ordered Hf₀.₆Zr₀.₄N (C2/m, No. 12) by optB88-vdW => density of states within about 0.4 eV of the Fermi level 0.310 states/eV per atom
NiCoSi₄ (112̄0) surface (R3̄m, No. 166), 3.8 Å thick film by PBE (remark: doubtful) => density of states within about 0.2 eV of the Fermi level 0.510 states/eV per atom
willemite-II Si3N4 (I-43d), neutral N vacancy, 28-atom cell, Si-rich by LDA (remark: doubtful: it includes the strain energy of another functional's geometry) => defect formation energy 3.5 eV
ordered SnS₀.₅Se₀.₅ (Pmc2₁, No. 26), two-dimensional crystal, 3-layer-thick film by rev-vdW-DF2 => calculated smallest direct gap 0.978 eV
ordered Hf₀.₅Ti₀.₅GeO₄ (I4̄, No. 82) by HSE06 => calculated band gap 4.3 eV
tantalum disilicide, (0001) surface slab, thickness ≈ 9 Å by r2SCAN => work function 4.2 eV
TiTa2NbAl12 (Pmmm), neutral Ta-on-Al antisite (site 6 of 6), 32-atom cell by AM05 (remark: doubtful: the average over energy may be far from the value at the Fermi level itself, and can even change the other way) => density of states within about 0.4 eV of the Fermi level 0.296 states/eV per atom
zirconium diarsenide (Pnma, No. 62) by PBEsol => density of states within about 0.4 eV of the Fermi level 0.192 states/eV per atom
Hf₄CN₃ (Pm3̄m, No. 221), point defect H_{N}, 1 of 12 replaced by PBE => substitution energy 3.3 eV
MnFeCl4 (C2/m), sheet, 2 layers by rev-vdW-DF2 => work function 5.8 eV
NiFeLi₂O₄ (100) surface (I4̄m2, No. 119), 3.9 Å thick film by LDA => mean distance to the nearest neighbour 1.859 Å, distance between the film's outermost nuclei 2.348 Å, shortest distance between two atoms 1.760 Å
Sb2AsS2 (C2/m) by PBEsol => calculated band gap 0.0 eV